compound & case & theory & remark & result \\
\hline
a-SiO$_{2}$ (4.1 OH/nm²) & reaction C2F3O2* + H2O → CF3COOH + OH* at a full inhibitor layer of CF3COOH (bound by CF3COOH + OH* → C2O2F3* + H2O; 3.4 per nm²), 1.45 nm² cell & r²SCAN+rVV10 & one patch of a glass that a learned potential made; the slab has a lower form & final-state (FS) bond length of the new O–Si bond 1.61 Å \\
O-MoO$_{2}$Br*-bearing amorphous HfO$_{2}$ surface with 6.7 OH per nm², made by O-H* + MoO$_{2}$Br$_{2}$ → O-MoO$_{2}$Br* + HBr & reaction MoO2Br* + H2 → MoHO2* + HBr, 1.19 nm² cell & HSE06-D3(BJ)//r²SCAN+rVV10 & not checked against measurements; one patch of a glass that a learned potential made & reaction barrier from the adsorbed state 1.22 eV; ΔE‡ relative to the separated reactants 1.07 eV; reaction energy with the products still adsorbed, referenced to the separated reactants 0.98 eV; reaction energy including product desorption, relative to the separated reactants 1.40 eV; product desorption energy 0.42 eV \\
clean W(110) & bis(cyclopentadienyl)dihydridomolybdenum adsorbed on a full inhibitor layer of aniline (bound by aniline → C6H6N* + ½ H2; 2.7 per nm²), 1.48 nm² cell & transition-state theory on optB88-vdW//r²SCAN+rVV10 & not checked against measurements; with estimated vibrations & Arrhenius desorption activation energy of the intact molecule at 250 °C 0.89 eV; log10(k$_{des}$/s⁻¹) for molecular desorption at 150 °C 6.4; log10(k$_{des}$/s⁻¹) for molecular desorption at 250 °C 8.5; log10(k$_{des}$/s⁻¹) for molecular desorption at 350 °C 9.8 \\
clean Cu(111) & reaction Ru(dmpd)2 → C14H21Ru* + H* (by C-H scission; Ru(dmpd)2 = bis(2,4-dimethylpentadienyl)ruthenium) at a full inhibitor layer of butanethiol (bound by BuSH → C4H9S* + ½ H2; 6.1 per nm²), less one molecule per cell,, 1.48 nm² cell & optB88-vdW//r²SCAN+rVV10 & not checked against measurements; a higher saddle may lie on the way; a surface atom is drawn up, over an unknown barrier; an unconfirmed saddle & ΔE‡ relative to the separated reactants 2.74 eV; reaction barrier from the adsorbed state 3.56 eV; ΔE$_{TS}$ = E$_{TS}$(with inhibitor) − E$_{TS}$(without inhibitor), best site on each surface 2.37 eV \\
bare TiN(100) & reaction [C6H4N3]* + Mo(CO)6 → [C6H4N3]Mo(CO)5* + CO at a full inhibitor layer of benzotriazole (bound by benzotriazole → C6H4N3* + ½ H2; 5.0 per nm²), less one molecule per cell,, 1.78 nm² cell, gas at 10 Pa & transition-state theory on optB88-vdW//r²SCAN+rVV10 & not checked against measurements; from a constrained structure, not a true saddle; the final products' energy is unknown; with estimated vibrations & lg(r$_{net}$ / s⁻¹) per site, competing pathways excluded, T = 150 °C -49.2; lg(r$_{net}$ / s⁻¹) per site, competing pathways excluded, T = 250 °C -40.1; lg(r$_{net}$ / s⁻¹) per site, competing pathways excluded, T = 350 °C -34.0 \\
clean Ru(0001) & reaction Cu(dmap)2 → Cu(dmap)* + dmap* (Cu(dmap)2 = bis(1-dimethylamino-2-propoxo)copper), 1.57 nm² cell, gas at 10 Pa & transition-state theory on rev-vdW-DF2//r²SCAN+rVV10 & this method missed its lab check on sticking probabilities; a higher saddle may lie on the way; the adsorbed molecule has a nearly broken bond; the product can fall back, so it assumes a further step that takes 1 s; with estimated vibrations & lg(r$_{net}$ / s⁻¹) per site, competing pathways excluded, T = 150 °C -0.7; lg(r$_{net}$ / s⁻¹) per site, competing pathways excluded, T = 250 °C 1.7; lg(r$_{net}$ / s⁻¹) per site, competing pathways excluded, T = 350 °C 2.0; lg(r$_{net}$ / s⁻¹) per site, competing pathways excluded, T = 450 °C 1.5 \\